DFT results

| Compound | Symmetry | System | Method | Result |
|---|---|---|---|---|
| D022 VNi3 | - | - | HISS | theoretical bandgap energy 0.0 eV |
| KAgHgS2 | C2/m | - | evGW@r2SCAN | theoretical E_g (direct) 1.174 eV |
| Fe3Zn | Immm | - | WC | net magnetic moment μ 1.6 Bohr magnetons per atom |
| LiCuGeSe3 | P1 | - | HSE06 | theoretical E_g (direct) 1.352 eV |
| CaCu2Ga | R-3m | lattice fixed to that of CaCu2Al | WC | D(E) averaged from about 0.2 eV below to about 0.2 eV above E_F 0.434 states/eV per atom; ⟨v_F⟩ 7.163 10⁵ m/s |
| YSc2Pd3 | P4/mmm | +0.8% biaxial strain in the (001) plane | TASK | D(E) averaged from about 0.2 eV below to about 0.2 eV above E_F 0.553 states/eV per atom |
| Co4Pd5PtNi2 | P1 | P1 ordering, 40% unlike pairs | HISS | theoretical bandgap energy 0.0 eV |
| double perovskite Ba2YSbO6 | - | shear strain of +4.5% between the [110] and [001] directions | HSE06 | theoretical bandgap energy 5.7 eV |
| Sc2O2Se | P-3m1 | - | SevenNet-l3i5 (machine-learned potential) | lowest optical phonon frequency at Γ (imaginary shown as negative) 113.9 1/cm |
| MnMoO4 (manganese molybdate) | C2/c | lattice fixed to that of CuMoO4 | rVV10 | nearest-neighbor distance averaged over all atoms 1.856 angstrom; mean distance between the manganese site and the 4 closest atoms 1.998 angstrom |
| KMnF2Cl2 | P4/mmm | - | MACE-MPA-0 (machine-learned potential) | bulk elastic modulus 39 GPa |
| Pb4Sn2S3Se3 | Cm | (100)-plane biaxial strain: -1% | r2SCANh+SOC | theoretical E_g (direct) 0.471 eV |